Q: What does DFT-r2SCAN give for Sr2Au3Al (space group Pmm2)?
A: The absorption cross section per particle volume (C_abs/V) for a small sphere immersed in water, 400 to 700 nm is 30 μm²/μm³ and the absorption cross section per particle volume (C_abs/V) for a small sphere immersed in water, 700 to 1350 nm is 8.9 μm²/μm³.

Q: What does DFT-r2SCAN give for Ti₃Cr₂Si₃ (space group P6₃/mcm)?
A: The absorption cross section per particle volume (C_abs/V) for a small sphere immersed in water, 400 to 700 nm is 13 μm²/μm³ and the absorption cross section per particle volume (C_abs/V) for a small sphere immersed in water, 700 to 1350 nm is 4.1 μm²/μm³.

Task: estimate the DFT-r2SCAN result for RhPd₂In₃ (space group P4/mmm).
Answer: absorption cross section per particle volume (C_abs/V) for a small sphere immersed in water, 400 to 700 nm 26 μm²/μm³ and absorption cross section per particle volume (C_abs/V) for a small sphere immersed in water, 700 to 1350 nm 6.4 μm²/μm³

Q: What does DFT-r2SCAN give for FeCo₆Zn (space group P6̄m2)?
A: The absorption cross section per particle volume (C_abs/V) for a small sphere immersed in water, 400 to 700 nm is 12 μm²/μm³ and the absorption cross section per particle volume (C_abs/V) for a small sphere immersed in water, 700 to 1350 nm is 4.2 μm²/μm³.

Q: What does DFT-r2SCAN give for Pd₄PtZn₅ (space group P4/mmm)?
A: The absorption cross section per particle volume (C_abs/V) for a small sphere immersed in water, 400 to 700 nm is 24 μm²/μm³ and the absorption cross section per particle volume (C_abs/V) for a small sphere immersed in water, 700 to 1350 nm is 5.2 μm²/μm³.

Task: estimate the DFT-r2SCAN result for La₂Pt₃AuSb₄ (space group P4̄m2).
Answer: absorption cross section per particle volume (C_abs/V) for a small sphere immersed in water, 400 to 700 nm 16 μm²/μm³ and absorption cross section per particle volume (C_abs/V) for a small sphere immersed in water, 700 to 1350 nm 6.6 μm²/μm³

Q: What does DFT-r2SCAN give for Sc₂AlSn₂ (space group Immm)?
A: The absorption cross section per particle volume (C_abs/V) for a small sphere immersed in water, 400 to 700 nm is 14 μm²/μm³ and the absorption cross section per particle volume (C_abs/V) for a small sphere immersed in water, 700 to 1350 nm is 4.8 μm²/μm³.

Q: What does DFT-r2SCAN give for Y₂RhSn₄ (space group Amm2)?
A: The absorption cross section per particle volume (C_abs/V) for a small sphere immersed in water, 400 to 700 nm is 14 μm²/μm³ and the absorption cross section per particle volume (C_abs/V) for a small sphere immersed in water, 700 to 1350 nm is 6.3 μm²/μm³.